First-principles data

Task: estimate the ωB97X-D3(BJ) result for the product complex of the gas-phase ligand exchange Ti(CH3)2Cl2 + Al(CH3)3 → Ti(CH3)3Cl + Al(CH3)2Cl (singlet).
Answer: separation of the aluminum and chlorine atoms between which the reaction forms a bond 2.26 Å and aluminum-chlorine bond order from Mayer analysis for the bond that the reaction forms 0.65